Task: estimate the DFT (PBEsol) result for tetragonal TaNiAl<sub>2</sub> (space group I4/mmm).
Answer: unit cell dimension a 3.850 Å, lattice constant c 7.809 Å, ρ 8.424 g/cm3 and average distance from each atom to its closest neighbor 2.722 Å